Calculations on ScCoGe in P6̄2m with r2SCAN meta-GGA yield a magnitude of e²qQ/h at the Co site of 56.3 MHz and a highest nuclear quadrupole resonance frequency of cobalt of 11.3 MHz.

Calculations on Sc4TiAs5 in I4/m with r2SCAN meta-GGA yield a magnitude of e²qQ/h at the Ti site of 10.3 MHz and a highest nuclear quadrupole resonance frequency of titanium of 2.22 MHz.

With r2SCAN meta-GGA, we obtain for MgPd₃B in Cc a magnitude of e²qQ/h at the B site of 0.598 MHz and a highest nuclear quadrupole resonance frequency of boron of 0.306 MHz.

Calculations on V₂Ni₆Cu in P4₂/mnm with r2SCAN meta-GGA yield a magnitude of e²qQ/h at the Cu site of 15.7 MHz and a highest nuclear quadrupole resonance frequency of copper of 7.90 MHz.

Calculations on CsCrP₂Se₆S in C2 with r2SCAN+rVV10 yield a magnitude of e²qQ/h at the S site of 33.9 MHz and a highest nuclear quadrupole resonance frequency of sulfur of 18.1 MHz.

With r2SCAN meta-GGA, we obtain for NaNpTiO6 in P-31c a magnitude of e²qQ/h at the O site of 1.59 MHz and a highest nuclear quadrupole resonance frequency of oxygen of 0.461 MHz.

Calculations on La₂ScRh₃Sb₄ in P4̄m2 with r2SCAN meta-GGA yield a magnitude of e²qQ/h at the Sc site of 2.72 MHz and a highest nuclear quadrupole resonance frequency of scandium of 0.582 MHz.

Calculations on WFeCo2 in P4/mmm with r2SCAN meta-GGA yield a magnitude of e²qQ/h at the Co site of 6.34 MHz and a highest nuclear quadrupole resonance frequency of cobalt of 1.33 MHz.

Calculations on KScSiS₄ in P2₁ with r2SCAN meta-GGA yield a magnitude of e²qQ/h at the Sc site of 12.4 MHz, a highest nuclear quadrupole resonance frequency of scandium of 2.51 MHz, an EFG Vzz (Si) of 0.97 ×10²¹ V/m² and a η of the EFG at Si of 0.97.

With r2SCAN+U, we obtain for Rb2NpO2Br4 in C2/m a magnitude of e²qQ/h at the O site of 0.910 MHz, a highest nuclear quadrupole resonance frequency of oxygen of 0.273 MHz, an EFG Vzz (Br) of 12.0 ×10²¹ V/m², a η of the EFG at Br of 0.97, a magnitude of e²qQ/h at the Br site of 89.6 MHz and a highest nuclear quadrupole resonance frequency of bromine of 51.3 MHz.

Calculations on Ba₂InGa₄Ge₃ in P4̄m2 with r2SCAN meta-GGA yield a magnitude of e²qQ/h at the In site of 178 MHz and a highest nuclear quadrupole resonance frequency of indium of 29.7 MHz.

With r2SCAN meta-GGA, we obtain for NaCuHfSe₃ in Pnma a magnitude of e²qQ/h at the Cu site of 10.5 MHz, a highest nuclear quadrupole resonance frequency of copper of 5.30 MHz, an EFG Vzz (Hf) of -6.93 ×10²¹ V/m², a η of the EFG at Hf of 0.43, a magnitude of e²qQ/h at the Hf site of 565 MHz and a highest nuclear quadrupole resonance frequency of hafnium of 119 MHz.

With r2SCAN meta-GGA, we obtain for La₂Au₂Zn in P4/mbm a magnitude of e²qQ/h at the Zn site of 6.66 MHz and a highest nuclear quadrupole resonance frequency of zinc of 2.00 MHz.

With r2SCAN+rVV10, we obtain for Ba₂Bi₄Sb in I4/mmm a magnitude of e²qQ/h at the Bi site of 749 MHz, a highest nuclear quadrupole resonance frequency of bismuth of 117 MHz, an EFG Vzz (Sb) of 32.6 ×10²¹ V/m², a η of the EFG at Sb of 0.00, a magnitude of e²qQ/h at the Sb site of 428 MHz and a highest nuclear quadrupole resonance frequency of antimony of 128 MHz.

With r2SCAN meta-GGA, we obtain for SrAu₂Ge₂ in I4/mmm a magnitude of e²qQ/h at the Ge site of 17.4 MHz and a highest nuclear quadrupole resonance frequency of germanium of 2.90 MHz.

With r2SCAN meta-GGA, we obtain for BaNiP in Cmce a magnitude of e²qQ/h at the Ni site of 14.1 MHz, a highest nuclear quadrupole resonance frequency of nickel of 7.15 MHz, an EFG Vzz (P) of 2.48 ×10²¹ V/m² and a η of the EFG at P of 0.63.